Computed values

HSE06 on r²SCAN geometries run on a-InGaZnO4, O atom (neighbours In at 2.11 Å (which has 5 O), In at 2.12 Å (5 O), In at 2.13 Å (5 O); 2.77 Å from the defect) at an O vacancy holding one H (charge +1; as H on metal; the missing O was bonded to 1 In, 1 Ga and 1 Zn; nearest metals Ga at 2.0 Å, Zn at 2.0 Å, In at 2.5 Å, Zn at 3.2 Å and In at 3.4 Å) (remark: such values missed their lab check; a learned potential made the glass) finished: quadrupole coupling C_Q of ¹⁷O = 6.20 MHz, field-gradient asymmetry η = 0.44